Computed values

Formula	Symmetry	Case	Functional	Remark	Result
SrWO4 (strontium tungstate)	Cmc21	(110)-oriented surface, 11.2 Å slab	PBEsol	doubtful: the cells may differ in a second way, such as a distortion that only some of them made, so their differences needn't come from the stated change	electron affinity (EA) 2.80 eV
lutetium yttrium oxide (LuYO4)	-	(010)-oriented film, approximately 7 Å thick, indexed in the ordered unit cell, with Sc on the outermost Lu sites	HSE12	-	theoretical min. direct gap 4.580 eV
Ba-Pt-In compound Ba5Pt2In	Fmmm	Ge dopant on an In site, 1/4 substitution	PBEsol	-	substitution energy -0.30 eV
ordered Ga0.5Al0.5P0.125As0.875	R3	Ge dopant on an Al site (site 2 of 2), 1/8 substitution	LDA	doubtful	M_tot per cell 0.085 μB; maximum spin magnetic moment on a single atom 0.011 μB
La-Ag-In compound La4AgIn	P4/mmm	(110)-oriented surface, 11.1 Å slab	r²SCAN	-	average distance from each atom to its closest neighbor 3.271 Å; height difference between the highest and lowest nuclei in the film 8.824 Å; shortest interatomic distance d_min 3.185 Å
sodium mercury fluoride (Na2HgF4)	C2/m	(001)-oriented surface, 15.3 Å slab	PBEsol	-	specific surface energy 0.24 J m⁻²
Sc-Pd-Ni compound Sc4PdNi3	R-3m	-	HSE06	-	D(E) averaged from about 0.4 eV below to about 0.4 eV above EF 0.520 states/eV per atom
Zr2TiSe6	P-31m	sheet, 2 layers	HSE06+D3	-	energy of cleavage 0.27 J m⁻²